{"formula": "monoclinic Rb2GeS3", "sg": "C2/m, #12", "case": "N atom occupying a S lattice site (6-fold site), 16.7% N", "xc": "PW91", "net μ_spin per cell [Bohr magnetons]": 1, "maximum spin magnetic moment on a single atom [Bohr magnetons]": 0.892}
{"formula": "orthorhombic HfSiO4", "sg": "Cmmm, #65", "xc": "PBEsol", "direction-averaged optical dielectric constant": 4.319, "orientationally averaged refractive index in the long-wavelength limit": 2.078, "expt.": "HfSiO4 (phase not stated): electronic permittivity = 3.8"}
{"formula": "InGaAlAsSb2", "sg": "Cm", "xc": "MS2", "mean atomic volume [Å^3/atom]": 28.5}
{"formula": "HfVS4", "sg": "Pc", "xc": "mBJ", "net magnetization [μB/atom]": 0.17}
{"formula": "orthorhombic PdPtSi2", "sg": "Pmc2_1, #26", "xc": "r2SCAN+SOC", "remark": "doubtful: it includes the strain energy of another functional's geometry", "E_form [eV/atom]": -0.58}
{"formula": "orthorhombic ReTa(100) slab", "sg": "Cmmm, #65", "case": "9.4 Å film", "xc": "LDA", "density of electronic states g(E) within roughly 0.2 eV on either side of the Fermi level [states/eV per atom]": 0.882}
{"formula": "diamond-cubic Ge", "sg": "Fd-3m, #227", "xc": "rSCAN", "density of electronic states g(E) within roughly 0.4 eV on either side of the Fermi level [states/eV per atom]": 0.017}
{"formula": "monoclinic SnTiS2Se2", "sg": "C2/m, #12", "case": "nanosheet, 1 layer", "xc": "optB88-vdW", "density of electronic states g(E) within roughly 0.2 eV on either side of the Fermi level [states/eV per atom]": 0.223}
{"formula": "tetragonal GaLiO2(001) slab", "sg": "I4_1/amd, #141", "case": "8.5 Å film", "xc": "SevenNet-l3i5 (machine-learned potential)", "γ_surf [J/m^2]": 0.99}
{"formula": "NiTh", "case": "film with its surfaces parallel to the (100) planes, about 14 Å thick, with La for the outermost Th", "xc": "r2SCAN", "density of electronic states g(E) within roughly 0.2 eV on either side of the Fermi level [states/eV per atom]": 1.025}
{"formula": "triclinic ordered Mg2Cd0.5Zn0.5As2", "sg": "P1, #1", "case": "neutral As vacancy (next to 1 Cd, 4 Mg and 2 Zn), 30-atom cell", "xc": "PBEsol", "calculated HOMO-LUMO energy gap ΔE_HL [eV]": 0.000, "calculated widest DOS gap near the Fermi level E_F [eV]": 0.238}
{"formula": "WC-type TaN", "case": "Zr atom occupying a Ta lattice site, 1 in 18", "xc": "PBE", "energy of substitution [eV]": -0.19}
{"formula": "tetragonal ordered MgS0.5Se0.5", "sg": "I-4m2, #119", "xc": "PBE", "unit-cell parameter a [Å]": 8.262, "unit-cell edge length c [Å]": 11.68}
{"formula": "orthorhombic AlTiAs(010) slab", "sg": "Fdd2, #43", "case": "4.4 Å film", "xc": "r2SCAN+rVV10", "E_vac − E_F [eV]": 4.00}
{"formula": "tetragonal ordered GaP0.8As0.2", "sg": "I-4, #82", "xc": "PBE", "E_form [eV/atom]": -0.41}
{"formula": "rhombohedral ordered Na0.5Li0.5NbO3", "sg": "R3, #146", "xc": "PBEsol", "E_form [eV/atom]": -2.63}